The Ge$_{Ga}$–Sc$_{Ga}$ center in wurtzite GaN (charge +1, atom: Sc with 4 N at 2.05 to 2.10 Å, part of the defect) was studied in r2SCAN, where its QTAIM atomic charge of Sc in the ground state equals 1.88 e.
lone scandium atom on a free-standing one-layer GaSe membrane with one missing Se atom in the top face (adsorption site on approach from below) was studied in r2SCAN+rVV10, where its Q$_{B}$(Sc) equals 1.54 e, its Hirshfeld spin moment of Sc equals 0.28 Bohr magnetons, its total spin moment M$_{tot}$ equals 1 Bohr magnetons, its distance of closest approach between Sc and Se atoms equals 2.53 angstrom and its distance of closest approach between Sc and Ga atoms equals 2.57 angstrom.
Within r2SCAN, the Sc$_{Al}$–H$_{i}$ center in 2H-AlN (charge +1, atom: Sc with 4 N at 2.03 to 2.13 Å, part of the defect) is found to have a QTAIM atomic charge of Sc in the ground state of 1.87 e.